NaNiO2 (P21/c), +1% biaxial strain in the (001) plane / PBEsol / longest distance from Na to its first shell of neighbours 2.454 Å / strain normal to the (001) plane -0.748 %